First-principles data

DFT (r2SCAN) predicts that Zr2IrPdCu2Al2 [P-4m2, No. 115] has an electrons per atom (filled shells, Cu 3d) of 9.7, a band centre from the Fermi level (filled shells, Cu 3d) of -3.32 eV, an electrons per atom (filled shells, Al 3p) of 2.5 and a band centre from the Fermi level (filled shells, Al 3p) of -3.24 eV.

DFT (r2SCAN) predicts that CaIn2Ge (calcium indium germanide) [P4/mmm, No. 123] has an electrons per atom (filled shells, In 5s) of 1.3, a band centre from the Fermi level (filled shells, In 5s) of -5.16 eV, an electrons per atom (filled shells, In 5p) of 2.1, a band centre from the Fermi level (filled shells, In 5p) of -3.14 eV, an electrons per atom (filled shells, Ge 4s) of 1.7 and a band centre from the Fermi level (filled shells, Ge 4s) of -7.71 eV.

DFT (r2SCAN) gives Bi3TiTaO9 (bismuth titanium tantalum oxide) [P21, No. 4] an electrons per atom (filled shells, Bi 6s) of 1.8, a band centre from the valence band top (filled shells, Bi 6s) of -8.04 eV, an electrons per atom (filled shells, Bi 6p) of 1.3, a band centre from the valence band top (filled shells, Bi 6p) of -3.61 eV, an electrons per atom (filled shells, Ti 3d) of 2.0 and a band centre from the valence band top (filled shells, Ti 3d) of -3.16 eV.

DFT (r2SCAN) gives niobium sesquioxide (Nb2O3) [C2/c, No. 15] an electrons per atom (filled shells, Nb 4d) of 3.2, a band centre from the Fermi level (filled shells, Nb 4d) of -3.82 eV, an electrons per atom (filled shells, O 2p) of 4.9 and a band centre from the Fermi level (filled shells, O 2p) of -5.80 eV.

DFT (r2SCAN) gives Pb2Zn3(PO4)2(TeO3)2 [P21/c, No. 14] an electrons per atom (filled shells, O 2p) of 5.1 and a band centre from the valence band top (filled shells, O 2p) of -3.01 eV.

DFT (r2SCAN) gives Cu3SbSe4 [P-43m, No. 215] an electrons per atom (filled shells, Cu 3d) of 9.7, a band centre from the Fermi level (filled shells, Cu 3d) of -2.26 eV, an electrons per atom (filled shells, Sb 5s) of 1.7, a band centre from the Fermi level (filled shells, Sb 5s) of -10.16 eV, an electrons per atom (filled shells, Sb 5p) of 2.6 and an electrons per atom (filled shells, Se 4p) of 4.7.

DFT (r2SCAN) predicts that Ba2EuB6O12 [R-3] has an electrons per atom (filled shells, B 2p) of 0.9, a band centre from the valence band top (filled shells, B 2p) of -9.27 eV, an electrons per atom (filled shells, O 2p) of 4.4 and a band centre from the valence band top (filled shells, O 2p) of -7.25 eV.

DFT (r2SCAN) predicts that Cu2AuSi (copper gold silicide) [Pmm2, No. 25] has an electrons per atom (filled shells, Cu 3d) of 9.7, a band centre from the Fermi level (filled shells, Cu 3d) of -3.36 eV, an electrons per atom (filled shells, Au 5d) of 9.7, a band centre from the Fermi level (filled shells, Au 5d) of -5.43 eV, an electrons per atom (filled shells, Si 3p) of 3.1 and a band centre from the Fermi level (filled shells, Si 3p) of -4.64 eV.